First-principles data

LaYNi4Ga2 (space group P-6m2)
functional: HSE06
E_f: -0.56 eV/atom

ZrRuCoMg (space group F-43m)
functional: vdW-DF2
remark: doubtful: it includes the strain energy of another functional's geometry
E_f: -0.27 eV/atom

SiS2 (space group C2/m)
functional: HSE06+D3(BJ)
remark: doubtful: it includes the strain energy of another functional's geometry
E_f: -0.66 eV/atom
expt.: SiS2 (Ibam): formation enthalpy = -250.6 kJ/mol (298 K)

Sr4ZnO5 (space group I4)
functional: PBEsol
E_f: -2.42 eV/atom

MoZn6 (space group Fm-3m, cubic)
functional: PET-OMat-S (machine-learned potential)
E_f: -0.05 eV/atom

Y12InSn3 (space group P4/mmm)
functional: SevenNet-0 (machine-learned potential)
E_f: -0.42 eV/atom

ScPd2Sb (space group Immm)
functional: r2SCAN
E_f: -0.88 eV/atom

Ba2GdO6Sb (space group Fm-3m, cubic)
functional: PBEsol
E_f: -2.79 eV/atom